DFT results

[DFT-PBEsol] YAl2InN4 (P2/m): mean distance from the Al site to its 6 nearest neighbours = 2.110 Å
[DFT-PBEsol] Al2GeSiO7 (No. 8): mean distance from the Al site to its 6 nearest neighbours = 2.052 Å
[DFT-PBEsol] ordered CuIn0.75Al0.25O2 (No. 10): mean distance from the Al site to its 6 nearest neighbours = 1.985 Å
[DFT-r2SCAN] YAlTaNbO8 (No. 3): mean distance from the Al site to its 6 nearest neighbours = 1.973 Å